Computed values

Pb2CaCl6 (space group P4_2/mnm) by r2SCAN+rVV10 → electrons per atom (filled shells, Pb 6s) 2.0, band centre from the valence band top (filled shells, Pb 6s) -5.93 eV, electrons per atom (filled shells, Pb 6p) 1.2, electrons per atom (filled shells, Cl 3p) 5.6, band centre from the valence band top (filled shells, Cl 3p) -1.94 eV
Nb2Mg3O8 (space group C2/m) by HSE06 → theoretical band gap 5.93 eV
ZnSrSi2 (space group Cmcm) by r2SCAN → plasma frequency 4.65 eV, rms Fermi velocity 8.11 ×10⁵ m/s, resistivity times mean free path 20.3 ×10⁻¹⁶ Ω m², lowest plasma frequency 2.11 eV, highest plasma frequency 5.56 eV, resistivity times mean free path along best axis 14.6 ×10⁻¹⁶ Ω m²
CrBaTeO6 (space group C2) by r2SCAN → magnetic moment 0.00 μB per atom
IrLaBa2O6 (space group C2/m) by r2SCAN → mean spins with what they induce (Ir) 1.98 μB
VNb5Sb2 (space group P-4m2) by r2SCAN → mean interband ε2 from 800 to 2500 nm 50
Ga3NiZr3 (space group C2/m) by r2SCAN → electrons per atom (filled shells, Ga 4p) 2.5, band centre from the Fermi level (filled shells, Ga 4p) -2.45 eV
Ti2IrPt (space group P4/mmm) by r2SCAN → colour CIELAB (L*) 80, colour CIELAB (a*) 2, colour CIELAB (b*) 3, colour CIELAB (C*) 4